Simulation summary

Q: What does PET-OMAD-S (machine-learned potential) give for HfZrZnGa [I-4m2] (remark: without LO-TO splitting)?
A: The highest zone-center phonon frequency is 210 cm⁻¹.